Computed values

Within GW (G₀W₀@PBEsol), monoclinic Ge2OF2 (space group C2/m) is found to have a calculated band gap of 4.65 eV.
Within GGA-PBEsol, ZrTi7N4 (space group Cm) (+1% biaxial strain in the (001) plane) is found to have a calculated band gap of 0.00 eV.